Simulation summary

Formula & Case & Functional & Remark & Energy of the transition state with respect to the neutral dangling bond plus free HF [eV] & Total-energy change from separated reactants to separated products [eV] \\
\hline
Ga dangling bond with two As and one O back-bond near the Al$_2$O$_3$/Ga-terminated GaAs(001) interface & 0.8 Å into the GaAs from interface 1, the upper cation-terminated (001) face of GaAs against Al2O3, total charge 0, reaction: Ga• + HF → Ga-F + H & r²SCAN & one path at one site in one model; the released atom ends up bonded, not free; not checked against measurements & -0.14 & 0.04 \\